According to GW (G₀W₀@r²SCAN), ScSeF in P6_3/mmc has a calculated Eg of 2.36 eV.

At the PBEsol level, Y2InP (yttrium indium phosphide) in R-3m shows a formation energy per atom of -1.06 eV atom⁻¹.

At the PBEsol level, Ti4N3 (titanium nitride) in Cmmm (uniaxially strained by -2.25% along [010]) shows an electronic DOS in a window of about ±0.2 eV centered on the Fermi energy of 0.488 states/eV per atom, an elastic strain energy of 6.108 meV per atom and a uniaxial normal stress (compression negative) of -8.393 GPa.

According to r²SCAN, MgBe2N2 (magnesium beryllium nitride) in P-3m1 (remark: without LO-TO splitting) has a maximum zone-center phonon frequency (no LO-TO splitting) of 806 cm⁻¹.

At the BEEF-vdW level, Ba6Sr2CaZn3 intermetallic in Cmm2 shows an electronic DOS in a window of about ±0.4 eV centered on the Fermi energy of 1.244 states/eV per atom and an energy relative to the composition-weighted average of Ba2SrZn and Ba2CaZn in their P4mm forms of 1.420 meV per atom.

At the PET-OMat-S (machine-learned potential) level, caesium calcium iodide in Cmcm (in the unit cell of CsPbI3) shows a lowest q = 0 optical phonon frequency ν_opt (minus sign if imaginary) of 25.76 cm⁻¹.

According to rSCAN, Ti4V4C3N in I4mm has an electronic DOS in a window of about ±0.4 eV centered on the Fermi energy of 0.639 states/eV per atom.

At the HSE06 level, Ti3MoIr2 intermetallic in Cmmm shows a lowest q = 0 optical phonon frequency ν_opt (minus sign if imaginary) of 117.1 cm⁻¹.

At the MACE-MPA-0+D3(BJ) (machine-learned potential) level, Cd3Hg2Se2Te3 in R3m shows a formation energy per atom of -0.32 eV atom⁻¹.

According to PBEsol+DMFT, Li2RhO2F in P-3m1 has a max. long-lived d moment (PM state) of 0.026 Bohr magnetons and a largest equal-time local magnetic moment of any d shell of 0.981 Bohr magnetons.

At the GLLB-SC level, Be2CdHgS4 (beryllium cadmium mercury sulfide) in I-4 shows an electron effective mass m* of 0.29 m_e.

At the r²SCAN level, Ca2GeTe2F2 in P-4m2 shows an electron effective mass m* of 1.63 m_e.

According to PET-OMAD-S (machine-learned potential), Hg2SeTe in P3m1 (+0.75% uniaxial strain along [1-100]) has an elastic strain energy of 0.204 meV per atom and a uniaxial normal stress (compression negative) of 0.268 GPa.

At the r²SCAN level, Ti2S (titanium sulfide) in P6_3/mmc shows an electronic DOS in a window of about ±0.2 eV centered on the Fermi energy of 0.691 states/eV per atom.

At the r²SCAN+D3(BJ) level, RhAsSe in P2_13 shows a lowest q = 0 optical phonon frequency ν_opt (minus sign if imaginary) of 130.0 cm⁻¹, an orientationally averaged electronic relative permittivity εr,∞ of 18.45, a directionally averaged long-wavelength refractive index of 4.295 and a birefringence Δn (ne − no) of 0.000.

At the WC+SOC level, Ga2AlB2P5 in Cm shows a calculated Eg of 0.31 eV.